DFT results

Calculations on Cu2Zn3 in P-3m1 with PET-OMAD-S (machine-learned potential) yield a GH of 32.68 GPa, a Hill Young's modulus EH of 88.51 GPa, a stiffness matrix element C11 of 146.3 GPa, a stiffness matrix element C12 of 91.75 GPa, a stiffness matrix element C13 of 56.30 GPa and a stiffness matrix element C33 of 209.7 GPa.